Calculated properties

DFT (PBEsol) run on Ca2SrNSb (P4/mmm) finished: G_VRH = 47.95 GPa, VRH-averaged elastic modulus E = 112.7 GPa, highest zone-center phonon frequency of the computed cell = 314.8 cm-1, ν_VRH = 0.175, longitudinal acoustic velocity (polycrystalline average) = 5.378 km/s, polycrystalline transverse sound velocity = 3.377 km/s
DFT (PBEsol) run on orthorhombic calcium chloride (Pnnm) finished: directionally averaged hole effective mass (harmonic mean) = 3.158 m₀, G_VRH = 12.24 GPa, VRH-averaged elastic modulus E = 30.44 GPa, longitudinal acoustic velocity (polycrystalline average) = 4.010 km/s, polycrystalline transverse sound velocity = 2.336 km/s
DFT (PBEsol) run on Mg2CdN2 (P-3m1) (remark: without LO-TO splitting) finished: highest-frequency Γ mode without LO–TO splitting = 496 cm-1
DFT (PBEsol) run on α-Zr (P63/mmc), +2.4% uniaxial strain along [11-20] (remark: doubtful) finished: electron-phonon mass enhancement parameter λ = 1.148 [experimental value: unstrained Zr (hcp, P63/mmc): electron–phonon coupling constant 0.41]
DFT (PBEsol) run on ZnCdSe2 (R3m) finished: elastic stiffness c33 = 102.5 GPa, elastic stiffness c44 = 17.59 GPa, ν_VRH = 0.341, longitudinal acoustic velocity (polycrystalline average) = 3.899 km/s, polycrystalline transverse sound velocity = 1.914 km/s, elastic-constant Debye temperature TD = 218.2 K
optB88-vdW run on LiK3F4 (Pm-3m) finished: average volume per atom = 17.2 A^3/atom
DFT-LDA run on ceria (CeO2), at 2.5 GPa (remark: doubtful) finished: electron band mass = 3.15 m₀
PBE+D3 run on 2H-tin disulfide, +0.5% biaxial strain in the (0001) plane finished: directionally averaged hole effective mass (harmonic mean) = 0.768 m₀, elastic strain energy = 0.515 meV atom⁻¹, average in-plane stress (tensile positive) = 0.706 GPa